Calculated properties

Compound & Space group & Theory & Remark & Hole effective mass (harmonic mean over directions) [m_e] \\
\hline
ScYO$_{3}$ & Cm, no. 8 & r2SCAN+D3(BJ) & doubtful & 1.383 \\